First-principles data

the gas-phase dissociation InMePh⁻ → InPh + CH3⁻ was studied in ωB97M-V//ωB97X-D3(BJ) (remark: not checked against measurements), where its ΔE_diss(0 K) equals 2.58 eV.
An interstitial O atom (Oᵢ) in zinc-blende gallium(III) phosphide (charge state -2) was studied in HSE, where its O self-force constant (same in all directions) equals 10.6 eV/Å².
Within r²SCAN, a Ga atom (bonded to 4 O; 3.79 Å from the defect) at interstitial H (charge +1; as a hydroxyl; nearest metals Ga at 2.5 Å, Ga at 2.6 Å, Ga at 2.6 Å, Ga at 3.2 Å and Ga at 3.3 Å) in amorphous Ga₂O₃ (remark: not checked against measurements; a learned potential made the glass; without the cell's charged background, about 0.2 eV higher per unit of positive charge; with the core hole its sign may differ) is found to have a ΔE_B(Ga 1s, initial state) with respect to the pristine-film Ga average of 0.34 eV and a Ga 1s binding energy shift without final-state effects, relative to the same atom in the absence of the defect of 0.07 eV.
Within GGA-PBEsol, a substitutional Si dopant (SiTi) in hexagonal close-packed titanium (remark: this method missed its lab check) is found to have a ΔE_f at a hydrostatic volume change ΔV/V_0 = -1.5% of -74 meV, a ΔE_f at a hydrostatic volume change ΔV/V_0 = +1.5% of 72 meV, a change in defect formation energy at -2% biaxial strain in the (001) plane of -126 meV, a change in defect formation energy at +2% biaxial strain in the (001) plane of 85 meV, a change in defect formation energy at -1% strain under uniaxial stress along [100] of -16 meV and a change in defect formation energy at +1% strain under uniaxial stress along [100] of 16 meV.
Within LDA, Hf-substituted rutile TiO₂ (4 Hf_Ti per 8-f.u. cell) (one SQS supercell relaxed to zero stress, Cm symmetry, parent rutile axes, a ≤ b) (remark: not checked against measurements; the cell is polar, so this may be a frozen ferroelectric's response; undoped rutile TiO2 comes out much too soft; includes local shifts around the defects) is found to have a formal-charge ionic polarization of 8.2 μC cm⁻².
the elementary step Ir(PF₃)₂* → Ir(PF₃)* + PF₃* on IrAl(110) with mixed Al/Ir termination was studied in RPBE//rev-vdW-DF2 (remark: an earlier saddle may be higher), where its barrier height from the adsorbed reactant to the transition state equals 1.24 eV.
a-Al₂O₃/a-InGaZnO₄ interface with a nearby oxygen vacancy (4.3 Å from interface 1 in a-Al₂O₃, coordinated by 4 Al, E_F at the a-InGaZnO₄ VBM, chemical potential referenced to O₂ molecules) was studied in HSE (remark: one site in one model; includes a wider rearrangement of the stack; a lower structure may be missing; not checked against measurements), where its E_form(q = +2) equals -1.24 eV.
Zr-substituted perovskite SrTiO₃ (1 Zr on Ti sites per 4 formula units) ((111) layer lattice-matched to SrRuO₃ by in-plane strain, P1 symmetry) was studied in r²SCAN+rVV10 (remark: not checked against measurements; for one orientation of the dopants), where its strain energy relative to the unstrained cell equals 16.3 meV per formula unit, its average in-plane stress (tensile positive) equals -3.6 GPa and its biaxial strain (positive = tensile) equals -1.09 %.
TaCl₅* + AlI₃* → AlClI₃* + TaCl₄* on Al₃Ta(110) (Al termination) was studied in harmonic transition-state theory on RPBE//rev-vdW-DF2 (remark: the path may rise further; a much lower path may exist; only an estimate, as no saddle converged; further bonds break past the saddle), where its base-10 logarithm of the per-site forward rate constant in s⁻¹ at 200 °C and unit coverages equals -2.6, its base-10 logarithm of the per-site forward rate constant in s⁻¹ at 300 °C and unit coverages equals 0.1 and its base-10 logarithm of the per-site forward rate constant in s⁻¹ at 400 °C and unit coverages equals 2.1.
Si-N bond breaking by H2O (aqueous, Si3N4 cluster model Si(NH₂)₃-N(SiH₃)₂) (3 additional explicit water molecules, pure water, associative mechanism) was studied in B3LYP-D4/C-PCM (remark: this method missed its lab check; probably overstates the barrier, as another protonated group would leave first; ωB97M-V's Si-N barriers are far below those from measured etch rates), where its ΔG at 25 °C from the lower to the upper of the two points defining the ωB97M-V barrier equals 91.2 kJ/mol.
Within rev-vdW-DF2//r²SCAN+rVV10, SiH₂Cl₂ adsorbed on Ge(100)-(2×1) with one OH and one H per dimer, all OH on the same side of the row (coverage 0.78 per nm², reacted: split into SiOH2Cl2 (with OH from the surface, unbound) and H (on Ge), 1 Si-H bond opened) (remark: not checked against measurements; other products may be lower) is found to have a reactive chemisorption energy, gas-phase reference (negative = exothermic) of -1.46 eV.
Within PBE0-D3(BJ), the gas-phase reaction Si(CH3)3(OCH(CH2N(CH3)2)(CH3)) → CH3CHCHN(CH3)CH3 + Si(CH3)3(OH) is found to have a magnitude of the imaginary frequency at the transition state of 1791 1/cm, a d(C–H) at the transition state for the bond being cleaved of 1.312 Å, a d(C–O) at the transition state for the bond being cleaved of 2.024 Å and an O–H distance in the transition state, forming bond of 1.347 Å.
A Ta atom (bonded to 5 N at 1.98 to 2.40 Å and 1 O at 2.23 Å; 2.0 Å from the defect's centre; in the electrode's outer plane) at an O vacancy (2.0 Å into the amorphous HfO2 from the electrode's outer plane) in a stack of TaN(001)/amorphous HfO₂/TaN(001) with an excess of 4.8 O atoms nm⁻² was studied in PBEsol ΔSCF on r²SCAN geometries (remark: atoms' shifts narrowly missed their lab check; one small model of the interface; the stack has a lower, rebuilt form; includes a wider rearrangement of the stack; atoms move off their sites; a lower structure may be missing), where its XPS binding-energy shift of Ta 4f from the same atom's defect-free value equals 0.00 eV, its contribution of initial-state effects to the tantalum 4f XPS shift compared with the same atom without the defect equals -0.03 eV and its Ta 4f chemical shift due to final-state effects, relative to the same atom in the defect-free system equals 0.03 eV.
a random wurtzite Ga0.5Al0.5N alloy was studied in r²SCAN, where its lattice parameter a equals 3.144 Å, its lattice constant c equals 5.090 Å, its average Al-N bond length, d_avg equals 1.894 Å and its average Ga-N bond length, d_avg equals 1.946 Å.
A Zn atom (bonded to 4 O; 2.46 Å from the defect) at interstitial H (charge +1; as a hydroxyl; nearest metals Zn at 2.4 Å, Zn at 2.5 Å, Ga at 2.6 Å, In at 2.7 Å and In at 2.8 Å) in amorphous In-Ga-Zn-O (In:Ga:Zn = 4:2:3) was studied in HSE06 on r²SCAN geometries (remark: such values missed their lab check; a learned potential made the glass), where its QCC C_Q for Zn-67 equals 22.9 MHz.
An interstitial N atom (Nᵢ) in wurtzite zinc(II) oxide (space group P6₃mc) (net spin moment: 2 μB for charge +1, 1 μB for charge 0) was studied in HSE, where its transition level ε(+1/0) measured from the VBM equals 2.01 eV and its transition level ε(+1/0) measured down from the CBM equals 0.54 eV.